- scandium aluminate in R3m, rhombohedral: GW (G0W0 from PBE) theoretical band gap 6.4 eV
- GaScN2 in P3m1, trigonal: GGA-PBEsol theoretical band gap 2.2 eV
- SnGeSi2O8 in P1, triclinic, +0.8% uniaxial deformation along [001]: HSE06@PBE theoretical band gap 4.8 eV
- CdZnSi2O6 in R3, rhombohedral: HSE06@PBE theoretical band gap 4.8 eV
- K2ClI in P4/mmm, tetragonal: GW (G0W0 from PBE) theoretical band gap 6.6 eV
- Mn2P2S3Se3 in Cm, monoclinic, -1.5% (001) biaxial strain, out-of-plane dimension fixed: PBE0 (remark: doubtful: the step to a band edge, which was taken from another method's bands, may not hold here) theoretical band gap 2.9 eV
- Zn5S3SeTe in Imm2, -1% biaxial strain in the (001) plane: r2SCAN meta-GGA theoretical band gap 1.6 eV
- WMo4 in Fmmm, orthorhombic: GGA-PBE theoretical band gap 0.0 eV